First-principles data

- tetragonal Ba3Ga2O6 (I4/mmm, #139): MACE-MPA-0 (machine-learned potential) (remark: without LO-TO splitting) highest phonon wavenumber at q = 0 (without LO–TO splitting) 556 cm^-1
- YZn2Ga2 (I4/mmm): HSE06 hybrid DFT (remark: without LO-TO splitting) highest phonon wavenumber at q = 0 (without LO–TO splitting) 259 cm^-1
- InPCl6 (P312): BEEF-vdW effective mass of electrons 0.90 m0
- cubic FNa3Te (Pm-3m, #221), uniaxially strained by +2.4% along [111]: r2SCAN meta-GGA V/N 20.6 Å³/atom
- BeCd4Se3Te2 (Imm2): r2SCAN meta-GGA calculated minimum direct energy gap 1.019 eV
- tetragonal ditantalum silicide (I4/mcm, #140), -1.2% isotropic strain within the (110) plane: r²SCAN+rVV10 calculated energy band gap 0.00 eV; vs observed: unstrained Ta2Si (I4/mcm): band gap 0 eV (metallic, no gap)
- CdZnSeTe (P3m1): LAK calculated minimum direct energy gap 0.916 eV
- tetragonal Ga2MgSc (P4/mmm, #123): HISS elastic modulus C33 164.6 GPa, elastic modulus C44 65.27 GPa, isotropic Poisson ratio (VRH) 0.169, polycrystalline P-wave velocity 5.757 km/s, polycrystalline transverse sound velocity 3.632 km/s, Debye characteristic temperature from elastic data 454.7 K
- HfPd4Au (F-43m): vdW-DF-C09 density of states within about 0.2 eV of the Fermi energy 0.413 states/eV per atom
- tetragonal BeCu2PbTe4 (I-4, #82): DFT (PBEsol) elastic modulus C33 69.55 GPa, elastic modulus C44 24.91 GPa, isotropic Poisson ratio (VRH) 0.341, polycrystalline P-wave velocity 3.441 km/s, polycrystalline transverse sound velocity 1.692 km/s, Debye characteristic temperature from elastic data 188.4 K
- Al3NP2 (Imm2): DFT (PBEsol) polycrystalline transverse sound velocity 4.664 km/s, Debye characteristic temperature from elastic data 608.2 K
- PdPt5Ag2 (Immm), +1.6% uniaxial strain along [001]: DFT (PBEsol) density of states within about 0.2 eV of the Fermi energy 0.949 states/eV per atom, E(ε) − E(0) 1.963 meV atom⁻¹, applied uniaxial stress (σ > 0 for tension) 2.546 GPa
- cubic P4Sn3 (P-43m, #215): HSEsol calculated minimum direct energy gap 1.488 eV
- tetragonal Br4CsGeRb (I4mm, #107), +2% isotropic strain within the (110) plane: r2SCAN meta-GGA min. optical phonon freq. at Γ (imag. as negative) -76.87 cm^-1, relative permittivity εr (electronic contribution, averaged over directions) 4.463, isotropically averaged refractive index n(λ → ∞) 2.113
- trigonal Mo3S2Se6Ti (P3m1, #156): r²SCAN+D3(BJ) ΔHf -0.91 eV atom⁻¹
- AgAlO2 (P63/mmc), +2% biaxial strain in the (0001) plane: r2SCAN meta-GGA calculated minimum direct energy gap 3.077 eV
- MnPd2Pb (Fm-3m): TM density of states within about 0.2 eV of the Fermi energy 0.451 states/eV per atom, average electron speed at the Fermi level 6.777 10⁵ m/s, spin polarisation near the Fermi level -7.96 %, highest spin magnetic moment among all atomic sites 3.991 Bohr magnetons
- orthorhombic bismuth metasilicate (Cmc21, #36): r²SCAN-L V/N 14.0 Å³/atom
- InGa3S2Te4 (P1): DFT (PBEsol) (remark: doubtful) ε(0) 13.8
- Ta2Fe3Mn (R-3m): PBEsol+SOC magnetic moment 0.99 Bohr magnetons per atom
- trigonal CrNiSe2 (P-31m, #162): DFT-LDA (remark: not the ground state) calculated energy band gap 0.00 eV
- monoclinic O4ScY (Cm, #8), at 9 GPa: PET-OMAD-S (machine-learned potential) (remark: without LO-TO splitting) highest phonon wavenumber at q = 0 (without LO–TO splitting) 929 cm^-1
- tetragonal As4Ga2SiZn (I-42m, #121), +1% isotropic strain within the (100) plane: r2SCAN meta-GGA V/N 22.3 Å³/atom
- rhombohedral Se2SmTl (R-3m, #166): LDA (VWN) calculated energy band gap 0.00 eV